DFT results

near-interface oxygen vacancy in a-Al₂O₃/a-InGa₃Zn₂O₈, 3.0 Å deep in the a-Al₂O₃ layer measured from interface 1, bonded to 3 Al
functional: HSE
remark: one site in one model
net spin moment of the cell at charge 0: 0.00 μ_B
minimum aluminum–aluminum separation across the vacancy in the 0 charge state: 2.61 Å

extra O atom on the surface of free-standing pentagonal monolayer PdS₂
functional: HSE
remark: such sites, shapes and spins missed their lab check
total spin magnetization for charge state 0: 0.0 μ_B
dNN(O–S), q = 0: 1.46 Å
height of the O atom above the outermost atomic plane (q = 0): 1.41 Å
q_Bader(O), charge state 0: -1.27 e

interstitial O near the interface of amorphous Al2O3 on amorphous InGaZnO4, 3.9 Å into the amorphous InGaZnO4 from interface 1, bonded to 1 Ga + 2 O at charge +2, bonded to 1 Ga + 2 In at charge -2
functional: HSE
remark: one site in one model
net spin moment of the cell at charge -1: 1 μ_B
nearest-neighbor distance of the O atom, to In, charge state -1: 2.096 Å
intrinsic atomic orbital (IAO) partial charge of O in charge state -1: -0.48 e
Hirshfeld spin population of the most spin-polarized atom, O, charge state -1: 0.82 μ_B

a vacancy of O in free-standing monolayer SnO
functional: HSE
remark: such sites, shapes and spins missed their lab check
total spin magnetization for charge state +2: 0.0 μ_B
total spin magnetization for charge state +1: 1 μ_B
total spin magnetization for charge state 0: 0.0 μ_B
total spin magnetization for charge state -1: 1 μ_B
total spin magnetization for charge state -2: 0.0 μ_B

Ir substitutional at the Pt site of freestanding single-layer 1T-PtS₂
functional: HSE
remark: such sites, shapes and spins missed their lab check
total spin magnetization for charge state -1: 0.0 μ_B
dNN(Ir–S), q = -1: 2.37 Å
q_Bader(Ir), charge state -1: 0.61 e

near-interface O vacancy in Al₂O₃/Al₀.₂₅Ga₀.₇₅N(0001), 1.1 Å inside the a-Al₂O₃ layer, measured from interface 2 with the N-face (000-1) of Al₀.₂₅Ga₀.₇₅N, site bonded to 3 Al atoms
functional: HSE
remark: one site in one model
net spin moment of the cell at charge +2: 0.00 μ_B
minimum aluminum–aluminum separation across the vacancy in the +2 charge state: 3.91 Å

Zn on Ga's site in free-standing monolayer GaTe
functional: HSE
remark: such sites, shapes and spins missed their lab check
total spin magnetization for charge state +1: 0.0 μ_B
dNN(Zn–Te), q = +1: 2.54 Å
q_Bader(Zn), charge state +1: 0.59 e
total spin magnetization for charge state 0: 1 μ_B
dNN(Zn–Ga), q = 0: 2.61 Å
q_Bader(Zn), charge state 0: 0.47 e

an As dangling bond (backed by one Al, one Ga and one In) with added OH near the interface of Al2O3 on As-terminated In0.5Ga0.5As(001), 0.8 Å into the In0.5Ga0.5As from interface 2, the lower As-terminated (001) face of In0.5Ga0.5As against Al2O3
functional: HSE
remark: one site in one model; the passivant also bonds to other atoms
net spin moment of the cell at charge 0: 0.00 μ_B

an N vacancy near the interface of Si3N4 on the polar faces of GaN, 1.4 Å into the GaN from interface 1, the Ga face, (0001), of GaN against Si3N4, at a site bonded to 4 Ga
functional: HSE
remark: one site in one model
net spin moment of the cell at charge +3: 0.00 μ_B
minimum gallium–gallium separation across the vacancy in the +3 charge state: 3.74 Å

one H atom on free-standing pristine hexagonal bilayer SiO2, at its deepest site
functional: RPBE-D3(0) on r²SCAN+rVV10 geometries
total spin magnetic moment: 1 μ_B

trivalent silicon defect bonded to three oxygen atoms near the SiO₂/Si(111) interface in model 2, 1.2 angstroms inside the SiO₂ (amorphous) from interface 1
functional: HSE
remark: one site in one model
net spin moment of the cell at charge +1: 0.00 μ_B
nearest-neighbor distance of the Si atom, to O, charge state +1: 1.579 Å
intrinsic atomic orbital (IAO) partial charge of Si in charge state +1: 1.82 e

one C atom replacing Si in the vicinity of the SiO₂/4H-SiC(1-100) interface, in 4H-SiC, 2.8 Å from interface 1, site coordinated by 4 C
functional: HSE
remark: one site in one model
net spin moment of the cell at charge -2: 0.00 μ_B
shortest bond length of the C atom, to C, charge state -2: 1.588 Å
intrinsic atomic orbital (IAO) partial charge of C in charge state -2: -0.26 e